Simulation summary

crystal  symmetry  system  theory  remark  result
α-TeVO₄  -  +1% biaxial strain in the (100) plane  HSEsol  -  largest spin moment on one atom 1.028 μB
Cu₂MnGa  Fm3̄m  spins up-up-down-down  DFT-LDA  -  largest spin moment on one atom 3.230 μB; energy relative to the parallel start 118.1 meV per Mn atom
AgInVF₆  F4̄3m  -  HSE06 hybrid DFT  -  largest spin moment on one atom 1.051 μB
H4MnSb3NS6  R3  -  HSE06 hybrid DFT  -  largest spin moment on one atom 4.575 μB
Sr₃MnN₃  P6₃/m  -0.5% biaxial strain in the (0001) plane  HSE06 hybrid DFT  -  largest spin moment on one atom 1.857 μB
Cr2Ga2SeS5  Cm  spins ferromagnetic  PBEsol+SOC  -  largest spin moment on one atom 2.899 μB; largest orbital moment on one atom, in size 0.023 μB
ZnCdMnNbO₆  P1  spins alternating (010) planes  r²SCAN+rVV10  -  largest spin moment on one atom 3.378 μB
CsK₂Cr₃Te₆  C2/m  spins alternating (100) planes  r2SCAN meta-GGA  -  largest spin moment on one atom 3.273 μB; energy relative to the ferromagnetic start 83.97 meV per Cr atom
Nb2MoIrO8  Imm2  -  sX-LDA  -  largest spin moment on one atom 1.142 μB
RbGdS₂  P6₃/mmc  -  r2SCAN meta-GGA  -  largest spin moment on one atom 6.768 μB
CrMn₂I₆  C2/m  -  B1WC  -  largest spin moment on one atom 4.493 μB
Pu2SOBr2  P-4m2  -  HSE06 hybrid DFT  -  largest spin moment on one atom 4.797 μB
Ni₃Ag₂PtCu₉  Cm  -  vdW-DF-C09  doubtful: the smearing may have much effect on the result  largest spin moment on one atom 0.000 μB
C4H24Cl2N8NiO8S4  P-1  -  r²SCAN+rVV10  -  largest spin moment on one atom 1.602 μB
Ni2RuTaO6  R3  -  HSE06 hybrid DFT  -  largest spin moment on one atom 1.726 μB
Li₂CoInF₇  Ima2  -  PBE+U  -  largest spin moment on one atom 2.780 μB
Cs₃FeS₄  I4/mmm  -  DFT (PBEsol)  not the ground state; doubtful: two programs disagree under PBEsol  largest spin moment on one atom 2.756 μB
HfTi2Cr2N5  R3m  R3m order with 30% unlike pairs  HSEsol  not the ground state  largest spin moment on one atom 2.494 μB
Gd₂CN₂O₂  P3̄m1  -  SCAN0  -  largest spin moment on one atom 6.868 μB
NbVI₆  P3̄1m  -0.75% uniaxial strain along [11-20]  r²SCAN+D3(BJ)  -  largest spin moment on one atom 2.467 μB; energy relative to the unstrained cell 0.172 meV/atom; uniaxial stress, positive in tension -0.172 GPa
BaRhAsO₆  P3̄1c  -  HSE06 hybrid DFT  -  largest spin moment on one atom 1.123 μB
UNCl  P4/nmm  +2% uniaxial strain along [001]  HSE06 hybrid DFT  -  largest spin moment on one atom 1.573 μB
LaMnSbO₆  P312  at 9 GPa  r2SCAN meta-GGA  -  largest spin moment on one atom 2.605 μB; orbital moment of the most magnetic element -0.018 μB
Tb₂O₂Te  I4/mmm  -  r2SCAN meta-GGA  -  largest spin moment on one atom 5.809 μB